The band of the Si-O stretch of O bonded to La and Si (the lower in wavenumber of 2 such; one mode per cell) at the reacting site before the step La-O-H* + HfCl4 → La-O-HfCl3* + HCl (earlier: LaCp3 binds at O-H and loses Cp as CpH, then H2O replaces the grafted group's Cp with OH, releasing CpH (twice)) on α-cristobalite SiO₂(101) with a single-silanol density of 4.9 nm⁻² (1.6 nm² cell) was studied in rev-vdW-DF2 (remark: such values missed their lab check in r2SCAN+rVV10; other bonds also changed, which the equation doesn't show), where its harmonic wavenumber equals 998 cm-1.